MoSeTe (P-6m2, no. 187), uniaxial [1-100] strain of +2.25%, laterally clamped | PBE+D3(BJ) | computed Eg^dir 0.573 eV
GeHf3O8 (P-4m2) | MACE-MPA-0+D3(BJ) (machine-learned potential) | enthalpy of formation -2.97 eV/atom
MoSSe (P-6m2, no. 187) | optB88-vdW | average volume per atom 20.0 A^3/atom
NiBi2Te4, sheet | PBE | workfunction 4.29 eV
ideal beta-cristobalite germanium dioxide (Fd-3m, no. 227), (110)-plane biaxial strain: +2% | AM05 | strain energy Es 8.492 meV/atom | half-trace of the in-plane stress tensor (compression negative) 3.170 GPa
Ni3SeO6 (R3) | SevenNet-0 (machine-learned potential) (remark: not the ground state) | lowest ω_opt(Γ) (< 0 if imaginary) 147.9 cm-1
HgBr (I4/mmm), +1.12% shear strain between [110] and [001] | LDA | hole eff. mass (directional harmonic avg.) 0.649 mₑ
Mg3ZnSi2O8 (R-3m), +1.6% biaxial strain in the (0001) plane | rigid-ion Morse (force field) | strain energy Es 5.446 meV/atom | half-trace of the in-plane stress tensor (compression negative) 5.509 GPa
Sn3Si7 (R3m, no. 160), +1% [11-20] uniaxial strain | PET-OMAD-S (machine-learned potential) | strain energy Es 0.572 meV/atom | applied uniaxial stress (σ > 0 for tension) 0.810 GPa
WNb3O8 (Cmmm, no. 65), (100)-plane biaxial strain: +1.5%, cell clamped out of plane | r²SCAN | DOS within ~0.4 eV of EF 0.415 states/eV per atom | half-trace of the in-plane stress tensor (compression negative) 8.945 GPa
Al3GaP4 (Cm), +2.4% uniaxial strain along [010] | PET-MAD-S 1.6 (machine-learned potential) | average volume per atom 20.8 A^3/atom
ZrSi (zirconium monosilicide) (Cmmm, no. 65) | PBE | DOS within ~0.2 eV of EF 0.491 states/eV per atom